Simulation summary

* NiCu3Al4 in Cmmm: BEEF-vdW DOS near EF (about ±0.4 eV) 0.203 states/eV per atom
* orthorhombic Ir₃PtSi₄Zr₂ in C222, orthorhombic, Hf_Zr, 1-in-6 replacement: DFT-LDA DOS near EF (about ±0.4 eV) 0.388 states/eV per atom
* ZrTe3 in P21/m, I substituting for Te (site 1 of 3), 1 in 24: r2SCAN+D3(BJ) DOS near EF (about ±0.4 eV) 0.263 states/eV per atom
* tetragonal AuGaMg₂Sr in I4mm, tetragonal, Ca_Mg, 1-in-10 replacement: GGA-PBEsol DOS near EF (about ±0.4 eV) 0.587 states/eV per atom